{"compound": "Lu,Nb-codoped polar orthorhombic HfO2 (Pca2₁) with 3.12% Lu and 3.12% Nb on the cation sites", "system": "unstressed, one Hf30LuNbO64 SQS, uniform polarization inversion, polar → tetragonal → reversed polar", "method": "HSE06 on r2SCAN+rVV10 geometries", "theoretical band gap (at the transition state) [eV]": 4.91}
{"compound": "Mo(110) (clean)", "system": "band of the symmetric Mo-F stretch of F bonded to three Mo (one mode per cell) at the reacting site before the step F* + H* → HF (earlier: HF dissociates at a bond to H), A_cell = 1.1 nm²", "method": "PBEsol", "remark": "not checked against measurements", "infrared intensity (per cell, field normal to the surface) [km/mol]": 2.6}
{"compound": "the first transition state in the aqueous oxidation of the Si-Si bond of SiH2-Si on an edge of a ten-atom cage cut from silicon and capped with H, as on a (100) face (a cluster model of silicon) by H2O2", "system": "3 further explicit waters, etchant at 1 mol/L, multistep oxidation; at this point: Si-O forms and 2 H transfers", "method": "B3LYP-D4/C-PCM", "Si-Si distance (bond to the leaving group) [Å]": 2.358, "magnitude of the imaginary frequency [cm-1]": 402}
{"compound": "reaction CrOF(g) + e⁻ → CrF⁺(g) + O(g) + 2e⁻", "method": "PBE0-D3(BJ)//ωB97X-D3(BJ)", "remark": "not checked against measurements", "thermochemical threshold energy at 0 K [eV]": 12.96}